{"compound": "Ca₂MgS₃", "space_group": "Immm, #71", "method": "LDA", "remark": "doubtful", "effective mass of electrons [mₑ]": 0.43}
{"compound": "Sr₂PrSbO₆", "space_group": "P2₁/c, #14", "system": "neutral V_Pr, 40-atom simulation cell", "method": "HSE06", "remark": "doubtful", "calculated largest Eg near the Fermi energy [eV]": 2.994}
{"compound": "Nb3Ir", "space_group": "Pm-3n", "system": "Hf substituting for Ir, 1 in 8", "method": "PBEsol", "mean density of states in a window of roughly ±0.4 eV centred on EF [states/eV per atom]": 0.812}
{"compound": "Ba₅Pd₂Au", "space_group": "Fmmm, #69", "system": "neutral V_Pd, 32-atom simulation cell", "method": "PBEsol", "remark": "doubtful: it relaxed to a cell whose proportions differ from the given one's by over 8%", "mean density of states in a window of roughly ±0.4 eV centred on EF [states/eV per atom]": 0.780}
{"compound": "magnesium telluride (MgTe)", "space_group": "P4₂/mnm, #136", "system": "(100) facet, 3.9 Å thick film", "method": "PET-OMat-S+D3(BJ) (machine-learned potential)", "specific surface energy [J/m^2]": 0.35}
{"compound": "Mo4Rh5Zn", "space_group": "P4/mmm", "method": "HISS", "mean density of states in a window of roughly ±0.2 eV centred on EF [states/eV per atom]": 0.402}
{"compound": "Ba₂F₅", "space_group": "Ibam, #72", "system": "S_F (site 2 of 3), sublattice concentration 1/20", "method": "vdW-DF2", "remark": "doubtful: the average over energy may be far from the value at the Fermi level itself, and can even change the other way", "mean density of states in a window of roughly ±0.4 eV centred on EF [states/eV per atom]": 0.166}
{"compound": "CuTa2O6", "space_group": "Immm", "system": "Sn substituting for Ta, 1 in 8", "method": "EV93", "remark": "doubtful: the moment doesn't fit the electron count, so bands are partly filled on this k-mesh", "M_tot per cell [μ_B]": 2.007, "largest on-site spin moment [μ_B]": 0.606}
{"compound": "MoReS₂Te₂", "space_group": "Cm, #8", "method": "HSE06+D3(BJ)", "formation enthalpy [eV per atom]": -0.48}
{"compound": "Ba₄ScBi₃O₁₂", "space_group": "Im3̄m, #229", "system": "neutral Sc_Bi, 40-atom simulation cell", "method": "TM", "mean density of states in a window of roughly ±0.4 eV centred on EF [states/eV per atom]": 0.072}
{"compound": "NiCuIn3", "space_group": "P3m1", "system": "Zn substituting for In (next to 3 Cu, 6 In and 2 Ni), 1 in 18", "method": "r²SCAN", "mean density of states in a window of roughly ±0.4 eV centred on EF [states/eV per atom]": 0.232}
{"compound": "ZrSn₂S₂Se₄", "space_group": "C2/m, #12", "system": "free-standing 2D crystal, layer count 1", "method": "HSE06+D3", "cleaving energy [J/m^2]": 0.22}
{"compound": "InGaSe₃", "space_group": "Cc, #9", "system": "(010) facet, 17.9 Å thick film", "method": "r²SCAN", "ionization energy [eV]": 6.05}
{"compound": "HfIrCuAl", "space_group": "F-43m", "system": "(110) surface, 8.8 Å film", "method": "PBEsol", "mean density of states in a window of roughly ±0.2 eV centred on EF [states/eV per atom]": 0.567}
{"compound": "Ti₄Ir₃", "system": "(101̄0) thin film, ca. 13 Å thick, outermost titanium exchanged for niobium", "method": "PBEsol", "average distance from each atom to its closest neighbor [Å]": 2.540, "thickness between the outermost atoms [Å]": 12.29, "separation between a replacement atom and the closest atom in the rest of the thin film [Å]": 2.564}
{"compound": "Pd6NiIn5", "space_group": "Immm", "system": "(001) surface, 19.4 Å film", "method": "r²SCAN", "mean density of states in a window of roughly ±0.2 eV centred on EF [states/eV per atom]": 0.456}